Ca<sub>5</sub>N<sub>2</sub>Se<sub>2</sub> (C2/m, no. 12)
functional: r2SCAN meta-GGA
average on-site force constant of Ca: 100 N/m
average on-site force constant of N: 104 N/m
average on-site force constant of Se: 94 N/m